{"compound": "HfSi (hafnium monosilicide)", "space_group": "Cmmm, orthorhombic", "system": "same cell size and shape as TiSi", "method": "DFT-r2SCAN", "remark": "without LO-TO splitting", "top optical phonon [cm⁻¹]": 405}
{"compound": "LaSbAl2O6", "space_group": "R32, rhombohedral", "method": "DFT-PBE", "hole mass (harmonic mean over directions) [m_e]": 1.061}